Calculated properties

Q: What does r2SCAN+U give for Ga<sub>2</sub>O<sub>7</sub>V<sub>2</sub> (C2/c, no. 15)?
A: The mean atomic spin moment of vanadium including its induced spin density is 1 Bohr magnetons.

Task: estimate the r2SCAN result for CoHfS<sub>3</sub>Tl (P2<sub>1</sub>/m, no. 11) (remark: With all its spins parallel, the crystal lies 30 meV per spin above this order in r2SCAN, which is far less than in the model. So its spins don't follow the model, and none of these values can be relied on).
Answer: mean atomic spin moment of cobalt including its induced spin density 1.8 Bohr magnetons